Task: estimate the transition-state theory on HSE06-D3(BJ)//r²SCAN+rVV10 result for tricarbonyl(1,3-cyclohexadiene)ruthenium adsorbed on a full inhibitor layer of bis(dimethylamino)dimethylsilane (bound by SiMe2(NMe2)2 + H* → SiC4H12N* + C2H7N; 0.7 per nm²) on methyl-functionalized amorphous SiO2 (model of SiOCH) with 2.8 Si-CH3/nm² and 1.4 OH/nm² (A = 1.45 nm² per cell) (remark: not checked against measurements; one patch of a glass that a learned potential made; the slab may have a lower form; with estimated vibrations).
Answer: log10 k_des (k_des in s⁻¹) for desorption of the intact molecule at 150 °C 11.1 and log10 k_des (k_des in s⁻¹) for desorption of the intact molecule at 250 °C 12.4

Q: What does transition-state theory on optB88-vdW//r²SCAN+rVV10 give for trichloro(cyclopentadienyl)hafnium adsorbed on a full inhibitor layer of butanethiol (bound by BuSH → C4H9S* + ½ H2; 6.1 per nm²) on bare Cu(111) (1.48 nm² cell) (remark: not checked against measurements; with estimated vibrations)?
A: The log10 k_des (k_des in s⁻¹) for desorption of the intact molecule at 150 °C is 12.8.

Q: What does transition-state theory on HSE06-D3(BJ)//r²SCAN+rVV10 give for Ge2H6 adsorbed on Si(100)-(2×1) with two Cl per dimer, one on each dimer atom (A = 1.18 nm² per cell) (remark: not checked against measurements)?
A: The log10 k_des (k_des in s⁻¹) for desorption of the intact molecule at 150 °C is 12.8.

Q: What does transition-state theory on rev-vdW-DF2//r²SCAN+rVV10 give for tetrakis(dimethylamido)hafnium adsorbed on a full inhibitor layer of pivalic acid (bound by tBuCOOH + NH2* → C5H9O2* + NH3; 3.4 per nm²), less one molecule per cell, on non-crystalline Si3N4 with 4.3 surface NH2 and 4.3 surface NH per square nanometer (A = 1.16 nm² per cell) (remark: not checked against measurements; one patch of a glass that a learned potential made; the slab has a lower form; with estimated vibrations)?
A: The log10 k_des (k_des in s⁻¹) for desorption of the intact molecule at 150 °C is 11.9.

Task: estimate the transition-state theory on r²SCAN+rVV10 result for tetrakis(dimethylamido)hafnium adsorbed on a full inhibitor layer of butylphosphonic acid (bound by BuPO3H2 → PC4H10O3* + ½ H2; 5.4 per nm²) on bare W(110) surface (A = 1.48 nm² per cell) (remark: not checked against measurements; with estimated vibrations).
Answer: log10 k_des (k_des in s⁻¹) for desorption of the intact molecule at 150 °C 12.2

Task: estimate the transition-state theory on optB88-vdW//r²SCAN+rVV10 result for (cyclopentadienyl)tris(dimethylamido)hafnium adsorbed on a full inhibitor layer of 1-hexyne (bound by BuCCH → C6H9* + ½ H2; 6.3 per nm²), less one molecule per cell, on bare Ru(0001) surface (A = 1.57 nm² per cell) (remark: not checked against measurements; with estimated vibrations).
Answer: log10 k_des (k_des in s⁻¹) for desorption of the intact molecule at 150 °C 11.1 and log10 k_des (k_des in s⁻¹) for desorption of the intact molecule at 250 °C 12.7

Q: What does transition-state theory on r²SCAN+rVV10 give for tetrakis(dimethylamido)hafnium adsorbed on a full inhibitor layer of butanethiol (bound by BuSH → C4H9S* + ½ H2; 5.6 per nm²), less one molecule per cell, on bare TiN(100) slab (A = 1.78 nm² per cell) (remark: not checked against measurements; its electronic state is in doubt; the reference layer relaxed to a lower form; with estimated vibrations)?
A: The log10 k_des (k_des in s⁻¹) for desorption of the intact molecule at 150 °C is 12.9.

Task: estimate the transition-state theory on rev-vdW-DF2//r²SCAN+rVV10 result for HfCl4 adsorbed on a full inhibitor layer of CF3COOH (bound by CF3COOH + OH* → C2O2F3* + H2O; 4.2 per nm²), less one molecule per cell, on amorphous HfO2 with 6.7 OH per nm² (1.19 nm² cell) (remark: not checked against measurements; one patch of a glass that a learned potential made; with estimated vibrations).
Answer: log10 k_des (k_des in s⁻¹) for desorption of the intact molecule at 150 °C 12.1